Al2Ga2NP3 (space group No. 6), [010]–[001] shear strain: +1.5%
functional: GFN1-xTB (tight binding)
energy relative to the unstrained cell: 0.506 meV/atom
shear stress: 0.550 GPa

Cu2ZnSnS4 (space group I-4), +3% biaxial strain in the (001) plane, other dimensions held
functional: PET-OMat-S (machine-learned potential)
energy relative to the unstrained cell: 15.48 meV/atom
mean in-plane stress, positive in tension: 3.802 GPa

GeN4SiSn (space group No. 6), [010]–[001] shear strain: +3.6%
functional: PET-OMat-S (machine-learned potential)
energy relative to the unstrained cell: 2.228 meV/atom
shear stress: 1.625 GPa

ordered PtTe0.5Se1.5 (space group No. 10), +2% (001) biaxial strain
functional: r2SCAN+D3(BJ)
energy relative to the unstrained cell: 8.831 meV/atom
mean in-plane stress, positive in tension: 3.305 GPa

ordered In0.25Ga0.25Al0.5N (space group No. 121), [100]–[001] shear strain: +4.5%
functional: DFT-PBE
energy relative to the unstrained cell: 10.19 meV/atom
shear stress: 5.989 GPa

ordered In0.25Ga0.5Al0.25Sb (space group No. 160), -3% strain applied along the [0001] axis
functional: DFT-PBEsol
energy relative to the unstrained cell: 7.335 meV/atom
uniaxial stress, positive in tension: -2.475 GPa

calcite-type aluminum orthoborate, +1.5% (0001) biaxial strain
functional: DFT-PBEsol
energy relative to the unstrained cell: 6.042 meV/atom
mean in-plane stress, positive in tension: 8.453 GPa

SnGeSi4 (space group Imm2), +0.5% biaxial strain in the (001) plane
functional: PET-MAD-S 1.6 (machine-learned potential)
energy relative to the unstrained cell: 0.435 meV/atom
mean in-plane stress, positive in tension: 0.603 GPa

Ba3O5Ti (space group No. 140), -1% (110) biaxial strain
functional: DFT-PBE
energy relative to the unstrained cell: 1.570 meV/atom
mean in-plane stress, positive in tension: -1.266 GPa

tetragonal SRO (space group No. 140), +1.5% (110) biaxial strain, out-of-plane dimension fixed
functional: MACE-MPA-0 (machine-learned potential)
energy relative to the unstrained cell: 6.469 meV/atom
mean in-plane stress, positive in tension: 5.309 GPa

GeO6SiW (space group No. 3), +1% (001) biaxial strain
functional: PET-MAD-S 1.6 (machine-learned potential)
energy relative to the unstrained cell: 1.432 meV/atom
mean in-plane stress, positive in tension: 1.473 GPa

BiIr2NbS8 (space group No. 31), +2% (001) biaxial strain, out-of-plane dimension fixed
functional: r2SCAN+D3(BJ)
energy relative to the unstrained cell: 10.79 meV/atom
mean in-plane stress, positive in tension: 4.028 GPa

In3Al3PAs5 (space group Cm), -4.5% uniaxial strain along [001]
functional: PET-MAD-S 1.6 (machine-learned potential)
energy relative to the unstrained cell: 14.88 meV/atom
uniaxial stress, positive in tension: -4.283 GPa

ordered BaZr0.5Ti0.5O3 (space group No. 225), +4.5% (001) biaxial strain
functional: DFT-PBEsol
energy relative to the unstrained cell: 53.42 meV/atom
mean in-plane stress, positive in tension: 12.72 GPa

Ni9Al3C (space group P4/mmm), -1.2% biaxial strain in the (001) plane
functional: PET-OMat-S (machine-learned potential)
energy relative to the unstrained cell: 2.517 meV/atom
mean in-plane stress, positive in tension: -3.101 GPa

O5RuW (space group No. 107), [100]–[001] shear strain: +1.5%
functional: PET-OMat-S (machine-learned potential)
energy relative to the unstrained cell: 0.253 meV/atom
shear stress: 0.271 GPa

FePd6Au (space group P4/mmm), +1% biaxial strain in the (110) plane
functional: MACE-MPA-0 (machine-learned potential)
energy relative to the unstrained cell: 2.571 meV/atom
mean in-plane stress, positive in tension: 2.647 GPa

TiTaMo4 (space group P2/m), +1.5% biaxial strain in the (001) plane, other dimensions held
functional: EAM (force field)
energy relative to the unstrained cell: 10.67 meV/atom
mean in-plane stress, positive in tension: 6.748 GPa

ordered Si0.5Ge0.5 (space group No. 51), +0.5% (001) biaxial strain
functional: PET-OMat-S (machine-learned potential)
energy relative to the unstrained cell: 0.468 meV/atom
mean in-plane stress, positive in tension: 0.683 GPa

La4LuSc3Si4 (space group No. 12), +1% strain applied along the [001] axis
functional: PET-OMAD-S (machine-learned potential)
energy relative to the unstrained cell: 0.651 meV/atom
uniaxial stress, positive in tension: 0.835 GPa

GaAl6P7 (space group R3m), +1% uniaxial strain along [1-100]
functional: revPBE
energy relative to the unstrained cell: 0.861 meV/atom
uniaxial stress, positive in tension: 1.261 GPa

CoFe3MnNi (space group No. 99), [001]–[110] shear strain: +3.6%
functional: MEAM (force field)
energy relative to the unstrained cell: 3.551 meV/atom
shear stress: 2.725 GPa

In4AlAs5 (space group Cm), -3% uniaxial strain along [010]
functional: PET-OMAD-S (machine-learned potential)
energy relative to the unstrained cell: 5.546 meV/atom
uniaxial stress, positive in tension: -2.226 GPa

ordered Ge0.75Si0.25 (space group No. 160), -1% (10-10) biaxial strain
functional: GFN1-xTB (tight binding)
energy relative to the unstrained cell: 2.065 meV/atom
mean in-plane stress, positive in tension: -1.407 GPa

thortveitite-type indium germanate, -1.2% strain applied along the [001] axis
functional: MACE-MPA-0+D3(BJ) (machine-learned potential)
energy relative to the unstrained cell: 0.757 meV/atom
uniaxial stress, positive in tension: -1.514 GPa

SnSb2Te4, sheet, +1.2% biaxial strain in its plane
functional: DFT-PBE
energy relative to the unstrained cell: 1.604 meV/atom
mean in-plane stress, positive in tension: 1.107 N/m

Br12CdCs4Pb3 (space group No. 229), +1.2% (001) biaxial strain
functional: PET-OMat-S+D3(BJ) (machine-learned potential)
energy relative to the unstrained cell: 1.831 meV/atom
mean in-plane stress, positive in tension: 0.598 GPa

ordered In0.5Ga0.5AlO3 (space group No. 146), +1.5% strain applied along the [1-100] axis
functional: MACE-MPA-0 (machine-learned potential)
energy relative to the unstrained cell: 1.837 meV/atom
uniaxial stress, positive in tension: 3.871 GPa

In2Ga2SbP3 (space group Cmm2), +5.4% shear strain between [100] and [010]
functional: MACE-MPA-0+D3(BJ) (machine-learned potential)
energy relative to the unstrained cell: 4.409 meV/atom
shear stress: 1.039 GPa

As2Ge2Te5 (space group No. 164), +3% (0001) biaxial strain
functional: rev-vdW-DF2
energy relative to the unstrained cell: 12.59 meV/atom
mean in-plane stress, positive in tension: 2.346 GPa

AlPO4 (aluminium phosphate) (space group No. 82), +1% (001) biaxial strain
functional: DFT-PBEsol
energy relative to the unstrained cell: 0.331 meV/atom
mean in-plane stress, positive in tension: 0.328 GPa

t-zirconium dioxide, +1.5% (110) biaxial strain
functional: PET-OMat-S (machine-learned potential)
energy relative to the unstrained cell: 5.562 meV/atom
mean in-plane stress, positive in tension: 4.888 GPa